DFT results

| Crystal | Symmetry | Case | Functional | Mean density of states in a window of roughly ±0.2 eV centred on E<sub>F</sub> [states/eV per atom] |
|---|---|---|---|---|
| Cu<sub>3</sub>Rh<sub>3</sub>Ir (0001) surface | P6<sub>3</sub>/m | film thickness 6.5 Å | PBEsol | 1.222 |
| InAgLa<sub>4</sub> (110) surface | P4/mmm | film thickness 11.1 Å | PBEsol | 1.232 |
| Au<sub>2</sub>Y<sub>3</sub>Ge<sub>4</sub> (110) surface | C2/m | film thickness 8.0 Å | PBEsol | 0.326 |
| PdRh<sub>2</sub> (100) surface | I4/mmm | film thickness 8.1 Å | BLYP | 1.896 |
| ScSrAs (100) surface | I4/mmm | film thickness 8.7 Å | r²SCAN | 0.972 |
| ordered LaP<sub>0.8</sub>Sb<sub>0.2</sub> (100) surface | C2/m | film thickness 6.2 Å | r²SCAN | 0.403 |
| Mo<sub>5</sub>Ta<sub>2</sub> (101) surface | I4/mmm | film thickness 9.4 Å | PBEsol | 1.028 |
| ordered Mg<sub>0.5</sub>Cd<sub>0.5</sub>Te | C2/m | - | PBEsol | 0.300 |